Calculated properties

formula; space group; functional; mean Bader basin volume (Y) [Å³]; mean Bader basin volume (Pt) [Å³]; mean Bader basin volume (In) [Å³]
Y4PtIn; F-43m, cubic; r2SCAN meta-GGA; 21.3; 38.4; 38.3